Computed values

| Formula | Symmetry | Case | Functional | Remark | Result |
|---|---|---|---|---|---|
| Co adatom on free-standing O-doped 1H-WSe2 monolayer (one upper-face Se replaced by O) | - | where it lands from above | r2SCAN+rVV10 | this method missed its lab check | atom height above the monolayer mid-plane 2.62 Å |
| antipolar orthorhombic (Pbca) Hf0.5Zr0.5O2 with Mn on 9.38% of the cation sites and compensating vacancies on 4.69% of the O sites | - | stress-free, one quasi-random Zr15Hf14Mn3O61 cell | DFT (r2SCAN) | not checked against measurements | shortest lattice parameter of the pseudocubic cell 5.048 Å; second-longest pseudocubic lattice parameter 5.105 Å; max(a_pc, b_pc, c_pc) 5.200 Å |
| F-covered IrAl(110) surface with Al/Ir termination (atomic F adlayer) | - | 1.02 nm² cell | r2SCAN+rVV10//rev-vdW-DF2 | not checked against measurements | E_f per adsorbate at 1.0 nm⁻² (average, referenced to F2(g)) -3.42 eV |
| O vacancy at the 180° domain wall on (110) in polar orthorhombic (Pca2₁) HfO2 | - | with the tetragonal pattern reversed and the polar layers in register, charge 0, defect at (0.25, 0.75, 0.25) of the non-polar parent's cell, 3-fold O site, one defect per 73 Å² of wall, wall moving with oxygen crossing the cation plane | PBEsol on r2SCAN+rVV10 geometries | not checked against measurements; depends on the cell's width | energy barrier for the domain wall to step through the defect in the easier direction 0.254 eV; E_a for the wall step through the defect, harder direction 0.495 eV; overall energy barrier for the domain wall to pass the defect, easier direction 0.574 eV; ΔE_barrier for the DW to pass the defect, overall, harder direction 0.575 eV; ΔE‡ for motion of the undefected domain wall, same area of wall 0.276 eV |
| decomposition of surface-bound Co(PF3) to Co* and PF3* on Al/Co-terminated CoAl (110) | - | - | r2SCAN+rVV10//rev-vdW-DF2 | the same calculation in rev-vdW-DF2 missed its lab check; the energy of spin polarization is rev-vdW-DF2's; the saddle has no imaginary mode on a rigid slab; may be too high, as its change with spin is borrowed; an earlier saddle may be higher; the saddle is mainly another motion than the bond's breaking; the slab's lower magnetic state isn't used; the top lies below the separated reactants or products | activation energy from the adsorbed reactant -0.01 eV |
| cobalt monosilicide | P213, No. 198 | migration of a lattice Si atom into a neighboring V_Si site, 2.71 Å jump with fractional vector -0.19, 0.31, 0.5 | DFT (PBEsol) | not checked against measurements; not relaxed in its magnetic state | activation barrier for the jump 1.03 eV |
| reaction Al(CH3)2F* → Al(CH3)F* + CH3* on Al-terminated γ-TiAl(110) | - | - | RPBE//rev-vdW-DF2 | - | activation energy from the adsorbed reactant 0.06 eV; E_a,app (from the gas-phase reactant) -0.62 eV |
| a-In–Ga–Zn–O with cation ratio In:Ga:Zn = 2:1:2 | - | O atom (bonded to 2 In and 2 Zn; 3.67 Å from the defect) (the higher in coupling of 2 such) at interstitial H (charge -1; as H on metal; nearest metals Zn at 1.6 Å, In at 2.0 Å, Zn at 2.8 Å, Zn at 3.5 Å and Zn at 3.6 Å) | DFT (r2SCAN) | such values missed their lab check; a learned potential made the glass; usually not the lowest form at this charge | nuclear quadrupole coupling constant C_Q of ¹⁷O 3.53 MHz; asymmetry η_Q of the quadrupole coupling tensor 0.59 |
| gas-phase dissociative ionization e⁻ + Ir(C5Me5)(CO) → Ir(CO) + C5Me5⁺ + 2 e⁻ | - | - | B2GP-PLYP-D3(BJ)//ωB97X-D3(BJ) | not checked against measurements; a ground state's spin is unsure | thermochemical threshold at 0 K 10.24 eV |
| (V, N)-codoped HfO2 in the antipolar Pbca structure (3.12% cation and 1.56% anion substitution, respectively) | - | stress-free, one quasi-random Hf31VO63N cell | DFT (LDA) | not checked against measurements | E − E_Pca2_1 -17.0 meV per formula unit |
| MoOCl3* on Si-terminated tetragonal MoSi2(112) with O* preadsorbed at 12.1 nm⁻² | - | 1.24 nm² cell | RPBE//rev-vdW-DF2 | the same calculation in rev-vdW-DF2 missed its lab check on clean surfaces; the surface itself rearranges; it may split as it lands; an adsorbed state may be short-lived; the layer has a lower arrangement that the search missed; may include a further rebuilding of the surface; it binds differently on the clean surface | shift in adsorption energy vs. the clean surface (positive if weaker) 1.81 eV |
| amorphous In-Ga-Zn oxide (In:Ga:Zn = 1:4:1) | - | Zn atom (neighbours O at 1.90, 1.99, 2.01 and 2.13 Å; H at 1.74 Å; nearest metal Zn at 2.96 Å; 1.74 Å from the defect) at interstitial H (charge 0; as H on metal; nearest metals Zn at 1.7 Å, Zn at 1.8 Å, Ga at 2.9 Å, Ga at 3.0 Å and In at 3.1 Å) | HSE06 on r2SCAN geometries | a learned potential made the glass; the structure isn't a minimum in HSE06; this form is never the stable one in HSE06 | s-like net spin within the atom's PAW radius -0.011 electrons; l = 1 projected spin population in the atom's PAW augmentation sphere 0.009 electrons; d contribution to the atomic spin moment inside the PAW sphere 0.067 electrons |
| α-quartz silicon(IV) oxide | P3221, No. 154 | pair made of an O vacancy and a B atom occupying a Si lattice site, net spin 0 μB at charge +1 and 1 μB at charge 0, in a metastable form at charge 0 | hybrid DFT (HSE06) | - | configuration-coordinate difference ΔQ between the q = +1 and q = 0 equilibrium geometries 9.90 amu^½ Å; maximum ionic displacement between the +1 and 0 charge states 0.98 Å |
| parallel-plate capacitor of wurtzite-type Al0.67Sc0.33N(0001) with both Pt(111) plates grounded | - | 8 cation planes thick, ordered alloy with zigzag chains of the rarer cation, fcc Pt strained to fit the film, abrupt single-domain model, with 1/3 N added for each outermost cation at its top interface, at the bottom electrode | RPBE on r2SCAN+rVV10 geometries | the same calculation in r2SCAN+rVV10 missed its lab check; includes any change in the interface's bonding | ferroelectric modulation of the electron barrier height (polarisation away from minus towards the electrode) -0.29 eV |
| an O vacancy with added F near the interface of amorphous Al2O3 on bixbyite In2O3(001) | - | 5.2 Å into the amorphous Al2O3 from interface 1 | DFT (r2SCAN) | one site in one model; a nearby site is lower; a lower state of another sort isn't counted; a lower structure may be missing; includes a wider rearrangement of the stack; not checked against measurements | binding energy (positive if bound) relative to interstitial F 5.2 Å into the amorphous Al2O3 (Fermi level at the VBM of bixbyite In2O3) 4.16 eV; binding energy (positive if bound) relative to interstitial F 5.2 Å into the amorphous Al2O3 (Fermi level at mid-gap of bixbyite In2O3) 4.16 eV; binding energy (positive if bound) relative to interstitial F 5.2 Å into the amorphous Al2O3 (Fermi level at the CBM of bixbyite In2O3) 4.16 eV |
| wurtzite AlN co-doped with Zn (16.7% of cation sites) and Ti (16.7% of cation sites) | - | (0001) film at -2% biaxial strain, one quasi-random Al32Zn8Ti8N48 cell | DFT (r2SCAN) | not checked against measurements | static dielectric tensor component ε_11 = ε_22 at constant strain (3 ∥ c) 9.65; low-frequency dielectric constant for E ∥ c, clamped cell 11.52 |
| B at the metal/ceramic-type coincidence boundary joining Rh(111) to the Si-terminated (111) face of 3C-SiC | - | one solute atom per 0.75 nm², matched at 4:3 surface cells, rotated by 30°, SiC strained by 0.7% and 0.7% | DFT (PBEsol) | the same calculation in r2SCAN missed its lab check; an idealized interface, with no sites tried inside the SiC; a lower, rearranged form isn't counted; the conductor would break within itself first; includes a transfer of charge that parted faces wouldn't have | Rice-Wang embrittlement energy per solute atom, signed negative for embrittlers and positive for cohesion enhancers, solute ending up on the SiC fracture surface -0.42 eV |
| CH2OH* dissociation to CHOH* + H* over ε-TaN(10-11) with N termination | - | - | harmonic transition-state theory on RPBE//rev-vdW-DF2 | - | log₁₀ of the forward rate constant k_f (s⁻¹) at 200 °C 5.1; log₁₀ of the forward rate constant k_f (s⁻¹) at 300 °C 6.5; log₁₀ of the forward rate constant k_f (s⁻¹) at 400 °C 7.4; log10 k_b (s⁻¹ per site, unit coverages) at 300 °C 1.0 |
| CuAu-ordered GaAlAs2 | P-4m2 | In on Al's site, an ordered alloy | DFT (r2SCAN) | - | Q_Bader(In), q = 0 0.83 e |
| fcc Cu(111) / L12 Al3Lu(111) junction | - | listed from the bottom up, matched at 16:3 surface cells, strained by up to 0.4%, each crystal's close-packed rows turned from the last one's by 30° | DFT (r2SCAN) | an idealized interface | Bader charge transfer per unit area, bottom Cu (positive when this Cu donates electrons) -6.0 e/nm²; net areal Bader charge of the upper Al3Lu layer 6.0 e/nm² |
| gaseous GeH2(NH2)2 | - | name: diaminogermane | ωB97X-D3(BJ) | - | net Hirshfeld charge on the Ge atom 0.40 e; q_Hirshfeld of each terminal H on the central Ge -0.07 e; charge on each amido ligand (Hirshfeld) -0.12 e |
| amorphous InGaZnO4 (a-InGaZnO4) | - | O atom (bonded to 2 In, 1 Ga and 1 Zn; 3.40 Å from the defect) at an O vacancy holding one H (charge -1; as H on metal; the missing O was bonded to 2 Ga and 1 Zn; nearest metals Ga at 1.9 Å, Zn at 2.5 Å, Ga at 2.9 Å, Ga at 3.1 Å and In at 3.6 Å) | DFT (r2SCAN) | such values missed their lab check; a learned potential made the glass; metals trap two of the electrons, and in HSE06 such forms are almost never as stable as charge +1; includes a lasting rearrangement of the glass; the sign means little, as η is near 1 | nuclear quadrupole coupling constant C_Q of ¹⁷O -3.03 MHz; asymmetry η_Q of the quadrupole coupling tensor 0.97 |
| the reaction N(CH3)2* → CH3NCH2* + H* on Si-terminated C54-TiSi2(111) | - | - | rev-vdW-DF2 | - | length of the breaking C-H bond in the transition state 1.76 Å; absolute value of the transition-state imaginary frequency, frozen slab 821 1/cm; net Bader charge of the adsorbate at the transition state -1.12 e; change in forward activation energy on including zero-point energy -0.17 eV |
| antiparallel bilayer of WSe2 in AbA CbC stacking | - | sites lettered from the bottom, anions in capitals | r2SCAN+rVV10 | not checked against measurements | E_v(Γ) vs. top-surface vacuum level -5.269 eV; layer-resolved VBM weight (layer 1, numbered bottom to top) 50 %; layer-resolved VBM weight (layer 2, numbered bottom to top) 50 %; conduction band edge at K with respect to the vacuum level above the slab -3.657 eV; layer 1 character of the conduction-band minimum (bottom layer = 1) 50 %; layer 2 character of the conduction-band minimum (bottom layer = 1) 50 % |
| GaN (P63mc) with Ge on 2.78% of the N sites (1.2×10²¹ cm⁻³) | - | periodic array of neutral dopants, at the undoped r2SCAN lattice, no spin-orbit coupling | DFT (r2SCAN) | not checked against measurements; the valence band edge is ill-defined | calculated mean energy of the second-lowest minority-spin impurity band in the gap (above the valence band edge) 1.33 eV; calculated bottom of the second-lowest minority-spin impurity band in the gap (above the valence band edge) 1.20 eV; calculated top of the second-lowest minority-spin impurity band in the gap (above the valence band edge) 1.51 eV; filling of the second-lowest minority-spin impurity band in the gap 13 %; share on Ge of the second-lowest minority-spin impurity band in the gap 30 %; contribution from atoms neighbouring the Ge impurity to the second-lowest-lying minority-spin defect band in the gap 25 % |
| elemental ruthenium | P63/mmc, No. 194 | Be replacing Ru at the coherent twin interface with (10-11) twin plane | PBEsol on r2SCAN geometries | not checked against measurements | E_seg at the tighter in-plane site of the fault, negative for binding -0.751 eV |
| adlayer of Cp on Pt(111) | - | 1.69 nm² cell | optB88-vdW//rev-vdW-DF2 | not checked against measurements; lies above a mixture of thinner and denser layers in rev-vdW-DF2 | adsorbate formation energy averaged over the layer, 3.5 nm⁻², with chemical potentials set by CH4(g) and H2(g) 5.02 eV |
| reactant complex of the gas-phase reaction Ru(cyclo[CHCHCHCHN])(EtCp) + Si(OH)(OSiH3)3 → Ru(EtCp)(OH) + Si(OSiH3)3(cyclo[NCHCHCHCH]) | - | singlet; second reactant: a molecular model of a lone silanol; surface modeled: silica | PBE0-D3(BJ)//ωB97X-D3(BJ) | not checked against measurements | ΔH(298 K) relative to separated reactants -62.9 kJ mol⁻¹ |
| aqueous cleavage of the Si-Si bond of Si(BH3⁻)(SiH3)(OH)-SiH3 (a cluster model of silicon with boron) by HF | - | 3 further explicit waters, etchant at 1 mol/L, direct path with no adduct | r2SCAN-D4/SMD//B3LYP-D4 | this method missed its lab check; in ωB97M-V/SMD it lies below a neighboring minimum, so is no barrier from that side | G(TS2, 2 H transfers) − G(separated reactants) at 25 °C 49.1 kJ mol⁻¹ |
| gaseous AlCl2(OiPr) | - | name: dichloro(isopropoxo)aluminium | ωB97X-D3(BJ) | - | net Hirshfeld charge on the Al atom 0.59 e; Hirshfeld charge per Cl atom -0.20 e; Hirshfeld partial charge of the isopropoxo ligand -0.19 e |
| SiH2 adsorbed on the amorphous Al2O3 surface carrying 7.2 OH per square nanometre | - | coverage 0.90 per nm², reacted: SiOH3 (with OH from the surface, on Al) | RPBE-D3//r2SCAN+rVV10 | not checked against measurements; one small patch, and a learned potential made the glass; the surface is metastable, as it has a lower form; other products may be lower | reaction energy for chemisorption from the gas, with reaction at the surface (negative = exothermic) -2.12 eV |
| oxygen vacancy with 2 incorporated fluorine atoms near the interface of amorphous SiO2 on amorphous InGaZnO4 | - | 3.1 Å into the amorphous InGaZnO4 from interface 2 | DFT (r2SCAN) | one site in one model; shallow levels aren't counted | equilibrium charge state over the entire bandgap of amorphous InGaZnO4 0.00 e |